First-principles data

With r²SCAN ΔSCF on r²SCAN+rVV10 geometries, we obtain for a surface W atom (bonded to 10 W, and to Cl of the adsorbate; level with the adsorbate-free surface's top heavy atom; one of 6 alike) beside the adsorbed product of the step TiCl3* → TiCl2* + Cl* (earlier: TiCl4 dissociates at its bond to Cl) on clean W(110) surface (surface coverage 0.88 nm⁻²) (remark: its lab check passed, but had no case like this; the product may have lower forms) a W 4f7/2 core-level binding energy (CLBE, Fermi-level reference, aligned to one measured peak) of 31.22 eV, a XPS chemical shift of W 4f7/2 from the substrate component of -0.17 eV, a W 4f7/2 core-level shift excluding final-state screening, relative to the same line of the substrate of 0.04 eV and a final-state contribution to the W 4f7/2 core-level shift relative to the substrate peak of -0.21 eV.